At the r2SCAN+U level, Fe3O2(BO3) (space group P2/m) shows an energy lowering from the trial's own spin structure to the most stable one found, whether collinear or non-collinear of 13.3 meV per magnetic atom, a frozen-geometry noncollinear (NCL) energy gain of 0.0 meV per magnetic atom, an E(lowest collinear) − E(noncollinear) of 0.0 meV per magnetic atom, an energy lowering from the most stable planar or collinear to a non-coplanar spin structure of 0.0 meV per magnetic atom, a stabilisation of the most favourable collinear or non-collinear magnetic structure with respect to FM of 64 meV per magnetic atom and a magnetisation with non-collinear order allowed of 0.06 T.